## TiBr₄* + H* → TiBr₃* + HBr* on Al-terminated Al₃Ti(110) with a H precoverage of 17.1 per nm², supercell area of 1.4 nm²
rev-vdW-DF2 results
remark: the barrier may be too high, as the path starts above the reactants' lowest state; the layer rearranges into a higher form than its reference, and a lower one may exist; the search may have missed a lower arrangement of the layer
Ti-Br distance in the transition state (breaking bond): 4.56 Å
Br-H distance in the transition state (forming bond): 1.61 Å
magnitude of the transition state's imaginary frequency (rigid slab): 132 cm-1
net Bader charge on the adsorbate in the transition state: -0.76 e
zero-point correction to the forward barrier: -0.09 eV